First-principles data

r2SCAN+rVV10 run on borophosphosilicate glass (Si28B6P4O75, B:P:Si = 3:2:14), reaction P=O + H2 → P(H)-OH of one molecule with one P=O bond, at one 1.46 Å bond picked for a low transition state, with the attacked P bonded to O at 1.46, O at 1.56, O at 1.57 and O at 1.58 Å, and the double bond's O to 1 P, in the product (remark: the glass is a bond-switching model) finished: attacked-P to double-bond-O distance = 1.60 angstrom, distance of the molecule's attacking hydrogen atom from the attacked phosphorus atom = 1.43 angstrom, d(H_attacking–H_transferred) = 2.04 angstrom, interatomic distance of the transferred H from the double-bond O = 1.00 angstrom